Calculated properties

1. MgBe$_{2}$P$_{2}$ in P-3m1, (11-20) surface, thickness t = 9.1 Å: LAK electron affinity χ 3.7 eV